GaAl<sub>2</sub>TiO<sub>6</sub> (space group No. 146) was studied in WC, where its average DOS within approximately ±0.4 eV of the Fermi level equals 0.340 states/eV per atom, its spin polarisation near the Fermi level equals 98.19 % and its max. atomic spin moment m<sub>s</sub> equals 0.760 μB. ZrNiAl (space group P-62m) was studied in PW91, where its average DOS within approximately ±0.4 eV of the Fermi level equals 0.568 states/eV per atom.